First-principles data

Crystal	Space group	Theory	Result
SrBiSb2	P4/mmm	r2SCAN+rVV10	mean Bader charge (Sr) 1.35 e; mean Bader charge (Bi) -0.16 e; mean Bader charge (Sb) -0.60 e
SbP2O7	P21/c	DFT-r2SCAN	mean Bader charge (Sb) 2.67 e; mean Bader charge (P) 3.88 e; mean Bader charge (O) -1.49 e
AgCu2PdCl8	P2/m	r2SCAN+U+rVV10	mean Bader charge (Ag) 0.84 e; mean Bader charge (Cu) 0.99 e; mean Bader charge (Pd) 0.75 e; mean Bader charge (Cl) -0.45 e
trigonal ordered Cs1.5Rb0.5NaAs	P3m1	r2SCAN+rVV10	mean Bader charge (Cs) 0.60 e; mean Bader charge (Rb) 0.68 e; mean Bader charge (Na) 0.75 e; mean Bader charge (As) -1.99 e